TiHfCN (space group R3m), +1.5% uniaxial strain along [0001]
functional: r2SCAN
electronic DOS in a window of about ±0.2 eV centered on the Fermi energy: 0.298 states/eV per atom
average vF: 6.722 10⁵ m/s
E_strained − E_unstrained: 3.436 meV/atom
uniaxial stress (tension positive): 6.718 GPa

hafnium diselenide, 2D form
functional: HSE06
theoretical energy band gap: 1.10 eV

Hg3Zn2Se2Te3 (space group R3m)
functional: Stillinger-Weber (force field)
K0: 50 GPa

tetragonal HfZrN₂ (hafnium zirconium nitride) (space group P4/mmm)
functional: PET-OMat-S (machine-learned potential)
lowest zone-centre optic mode frequency (negative when imaginary): 169.8 cm-1

trigonal AlIn₂P₂As (space group P3m1)
functional: PBE+D3
single-crystal elastic constant C13: 35.36 GPa
single-crystal elastic constant C33: 126.9 GPa
single-crystal elastic constant C44: 27.52 GPa
νH: 0.285
Vickers hardness HV from an empirical formula: 4.887 GPa
speed of sound (longitudinal, polycrystalline): 4.976 km/s

CsCl-type RuHf
functional: revPBE
electronic DOS in a window of about ±0.2 eV centered on the Fermi energy: 0.213 states/eV per atom

AlTaO4 (space group C2/m), -2.25% uniaxial strain along [010], other dimensions held
functional: PBEsol
remark: doubtful
CBM effective mass: 1.22 m_e

cubic rubidium manganese trifluoride
functional: PBEsol+U
magnetization M: 0.00 Bohr magnetons per atom